DFT results

Q: What does r2SCAN+rVV10, Reuss's bound at 300 K give for La2InTe (Cmcm)?
A: The bulk modulus in the Reuss approximation at 300 K using r²SCAN with van der Waals corrections is 53.2 GPa.

Task: estimate the r2SCAN+rVV10, Reuss's bound at 300 K result for wurtzite magnesium telluride (P6_3mc, hexagonal).
Answer: bulk modulus in the Reuss approximation at 300 K using r²SCAN with van der Waals corrections 37.8 GPa

Q: What does r2SCAN+rVV10, Reuss's bound at 300 K give for rhombohedral BaGe7P12 (R-3, rhombohedral)?
A: The bulk modulus in the Reuss approximation at 300 K using r²SCAN with van der Waals corrections is 50.5 GPa.

Task: estimate the r2SCAN+rVV10, Reuss's bound at 300 K result for orthorhombic ZnMg2S3 (Cmc2_1, orthorhombic).
Answer: bulk modulus in the Reuss approximation at 300 K using r²SCAN with van der Waals corrections 65.2 GPa

Measurements on Te (P3121) find a bulk modulus of 23.3 GPa (298 K).
Q: What does r2SCAN+rVV10, Reuss's bound at 300 K give for trigonal Te (P3121)?
A: The bulk modulus in the Reuss approximation at 300 K using r²SCAN with van der Waals corrections is 17.4 GPa.

Q: What does r2SCAN+rVV10, Reuss's bound at 300 K give for ZnAl2GeN4 (Pmn21)?
A: The bulk modulus in the Reuss approximation at 300 K using r²SCAN with van der Waals corrections is 195.6 GPa.